According to r2SCAN+rVV10, a 5-layer stack of WSe2 in AbA BaB AcA CaC AcA stacking (sites lettered from the bottom, anions in capitals) (remark: not checked against measurements) has a CBM energy at 0.53 of the distance from Γ to K, referenced to the top-surface vacuum level of -3.858 eV, a share of the CBM partial charge density in layer 1 from the bottom of 15 %, a share of the CBM partial charge density in layer 2 from the bottom of 31 %, a share of the CBM partial charge density in layer 3 from the bottom of 27 %, a share of the CBM partial charge density in layer 4 from the bottom of 20 % and a share of the CBM partial charge density in layer 5 from the bottom of 7 %. According to rev-vdW-DF2 with spin-orbit coupling, a 5-layer stack of MoS2 in AbA BcB CbC AcA CaC stacking (sites lettered from the bottom, anions in capitals) (remark: not checked against measurements) has a CBM energy at 0.53 of the distance from Γ to K, referenced to the top-surface vacuum level of -4.570 eV, a share of the CBM partial charge density in layer 1 from the bottom of 4 %, a share of the CBM partial charge density in layer 2 from the bottom of 12 %, a share of the CBM partial charge density in layer 3 from the bottom of 27 %, a share of the CBM partial charge density in layer 4 from the bottom of 41 % and a share of the CBM partial charge density in layer 5 from the bottom of 16 %. According to rev-vdW-DF2 with spin-orbit coupling, a 5-layer stack of WS2 in AbA BcB CaC BcB AbA stacking (sites lettered from the bottom, anions in capitals) (remark: not checked against measurements) has a CBM energy at 0.53 of the distance from Γ to K, referenced to the top-surface vacuum level of -4.323 eV, a share of the CBM partial charge density in layer 1 from the bottom of 16 %, a share of the CBM partial charge density in layer 2 from the bottom of 24 %, a share of the CBM partial charge density in layer 3 from the bottom of 20 %, a share of the CBM partial charge density in layer 4 from the bottom of 24 % and a share of the CBM partial charge density in layer 5 from the bottom of 16 %. According to r2SCAN+rVV10, a 5-layer stack of BN in Ab Ca Ab Bc Cb stacking (sites lettered from the bottom, anions in capitals) (remark: not checked against measurements) has a conduction band edge at M with respect to the vacuum level above the slab of -1.188 eV, a share of the CBM partial charge density in layer 1 from the bottom of 1 %, a share of the CBM partial charge density in layer 2 from the bottom of 7 %, a share of the CBM partial charge density in layer 3 from the bottom of 23 %, a share of the CBM partial charge density in layer 4 from the bottom of 45 % and a share of the CBM partial charge density in layer 5 from the bottom of 23 %.